First-principles data

Crystal  Space group  System  Method  Remark  Result
NbRh<sub>4</sub>Al<sub>5</sub>  No. 123  (110)-oriented surface, 8.3 Å thin film  HSE  -  work function 4.59 eV
CdAs2  I4122  Au substituting for As, 1 in 16  GGA-PBEsol  -  substitution energy 1.22 eV
Au<sub>2</sub>Al  No. 225  (110)-oriented surface, 17.0 Å thin film  optPBE-vdW  -  work function 4.78 eV
NbMoB2  Amm2  V substituting for Nb, 1 in 7  LDA  -  density of states within about 0.4 eV of the Fermi level 0.395 states/eV per atom
NiMo<sub>3</sub>Al<sub>2</sub>B<sub>4</sub>  No. 8  -  SOGGA  -  energy of formation -0.40 eV/atom
La<sub>2</sub>YSb<sub>2</sub>  No. 127  -  vdW-DF-cx  -  density of states within about 0.4 eV of the Fermi level 0.920 states/eV per atom
Ca3STe2  P-3m1  (11-20) surface, 6.4 Å film  HSE  -  calculated smallest direct gap 1.872 eV
H<sub>6</sub>NC<sub>2</sub>OCl  No. 11  As dopant on a C site (next to 3 H), 1-in-8 replacement  r2SCAN+D3(BJ)  -  net spin moment of the cell 1 μB; largest spin moment on one atom 0.218 μB
MgGa2Te4  I-42m  (101) surface, 21.4 Å film  optB86b-vdW  -  calculated band gap 0.88 eV
KIBr<sub>2</sub>  No. 166  -  r²SCAN  -  energy of formation -1.17 eV/atom
Co<sub>2</sub>AgCu<sub>2</sub>  No. 160  -  r²SCAN  -  density of states within about 0.4 eV of the Fermi level 0.550 states/eV per atom; spin polarisation near the Fermi level -52.39 %; largest spin moment on one atom 1.980 μB
Y<sub>6</sub>RhIn<sub>2</sub>  No. 189  neutral Y-on-In antisite defect, 27 atoms/cell  r2SCAN+rVV10  -  density of states within about 0.4 eV of the Fermi level 1.205 states/eV per atom
Ag<sub>5</sub>Se<sub>2</sub>S  No. 44  (100)-oriented surface, 4.4 Å thin film  HSE  doubtful: the cells may differ in a second way, such as a distortion that only some of them made, so their differences needn't come from the stated change  work function 5.62 eV
In2PSb  P21/m  (010) surface, 5.5 Å film  r²SCAN  -  density of states within about 0.2 eV of the Fermi level 0.505 states/eV per atom
NbVO<sub>5</sub>  No. 2  -  r²SCAN  doubtful  mean electron mass 1.60 m_e
Au5AgZn4  P4/mmm  (110) surface, 4.3 Å film  LDA  -  work function 4.52 eV
Ta2AgCuAl2  Pm  Sc substituting for Ta (next to 2 Ag, 7 Al, 3 Cu and 4 Ta), 1 in 12  r²SCAN  -  lattice constant a 5.068 Å; lattice constant b 8.220 Å; lattice constant c 5.122 Å; mean distance from the doped site to its 16 nearest neighbours 3.038 Å; change in volume per atom 0.975 %
CaZnSn  No. 216  (110)-oriented surface, 11.7 Å thin film  vdW-DF-cx  -  work function 3.66 eV
Fe4Pd4Ni5  -  (100) film, about 9 Å thick (on the ordered crystal's own axes)  OFR2  -  density of states within about 0.2 eV of the Fermi level 0.789 states/eV per atom; spin polarisation near the Fermi level -64.54 %; largest spin moment on one atom 3.190 μB
SrPd<sub>2</sub>GaSi  No. 129  -  PET-MAD-S 1.6 (machine-learned potential)  -  bulk modulus 94 GPa
Mg<sub>2</sub>Pd<sub>2</sub>Ga<sub>3</sub>  No. 12  -  r²SCAN  -  calculated band gap 0.00 eV
wurtz-stannite Ag<sub>2</sub>CdSnS<sub>4</sub>  -  Li dopant on an Ag site, 1-in-8 replacement  vdW-DF2  doubtful: it includes the strain energy of another functional's geometry  substitution energy -2.37 eV
FeCo<sub>4</sub>Ni  No. 156  (11-20)-oriented surface, 4.9 Å thin film  r²SCAN  doubtful: the cells may differ in a second way, such as a distortion that only some of them made, so their differences needn't come from the stated change  density of states within about 0.2 eV of the Fermi level 0.776 states/eV per atom; spin polarisation near the Fermi level -63.93 %
RuPt<sub>8</sub>  No. 139  (110)-oriented surface, 5.9 Å thin film  r2SCAN+SOC  -  calculated band gap 0.00 eV